Simulation summary

[HSE06] Ba2ZrTiO6 (space group P4/mmm), +2% uniaxial strain along [001]: calculated minimum direct energy gap = 3.717 eV
[r²SCAN] CuAu-ordered Ga0.5Al0.5N: cell volume per atom = 11 Å³ per atom
[rev-vdW-DF2] CPbSiSn (space group R3m): formation energy per atom = 0.4 eV atom⁻¹
[r²SCAN] GeIrLa (space group I41md): compression modulus = 115 GPa
[r²SCAN] Mn2SnW (space group Fm-3m), +3.6% biaxial strain in the (001) plane: mean Fermi speed = 2.730 10⁵ m/s, total energy per atom referenced to zero strain = 46.48 meV atom⁻¹, ⟨σ_∥⟩ (tension positive) = 14.27 GPa
[PBE] Ga2LuAlO6 (space group R3): calculated band gap = 3.3 eV
[PBEsol] Ga4Al2P3As3 (space group P3m1), +1% uniaxial strain along [11-20]: cell volume per atom = 22 Å³ per atom
[PET-MAD-S 1.6 (machine-learned potential)] Pb5C3Ge2 (space group P3m1): cell volume per atom = 24 Å³ per atom